Calculated properties

DFT-r2SCAN run on Co7 Ge6 Ti4 (Im-3m) finished: ΔH_f = -0.4 eV/atom
r2SCAN+rVV10 run on MgMnS2 (P-6m2) finished: maximum altermagnetic splitting ΔE_max = 0.17 eV, energy of the lowest non-altermagnetic order relative to the lowest altermagnetic order = 0.4 meV per magnetic atom
DFT-r2SCAN run on Cu1 F4 Mn1 (P2₁/c) finished: largest atomic magnetic moment = 4.15 μB, μ_0M_s = 0.70 T
r2SCAN+U+rVV10 run on Mn4AsBr5 (I41/a) finished: largest atomic magnetic moment = 4.35 μB, μ_0M_s = 0.00 T, energetic preference for ferromagnetism over the lowest-lying alternative ordering = -46 meV per magnetic atom
DFT-r2SCAN run on O6 Os1 Sc1 Sr2 (P2₁/m) finished: volume = 13 Å³/atom
DFT-r2SCAN run on Au7 Ga3 Ni2 (Pmmm) finished: volumetric mass density = 14.90 g/cm^3, decomposition energy ΔE_d (compound minus competing phases) = 42 meV atom⁻¹, E_coh = 3.62 eV/atom, DOS at the Fermi level = 0.35 per eV per atom
DFT-r2SCAN run on WIr2 (Cmcm) finished: volume = 15 Å³/atom
r2SCANh run on K1 Mo1 O3 (Pm-3m) finished: total magnetic moment per atom = 0.0 Bohr magnetons per atom